Simulation summary

RuCoNiAl (I4̄m2), neutral Ni-on-Ru antisite, 32-atom cell, μi = μi(pure element); HSE06 (remark: doubtful: it includes the strain energy of another functional's geometry); defect formation energy: 0.20 eV